compound  space group  theory  computed E_g^dir − E_g (TASK) [eV]
AlAs  -  TASK  1.35
2H-CuScO2  P63/mmc  TASK  0.01